DFT results

* TiCoAl (P-62m), (10-10) surface, 19.9 Å film: DFT-r2SCAN surface energy σ 2.25 J/m^2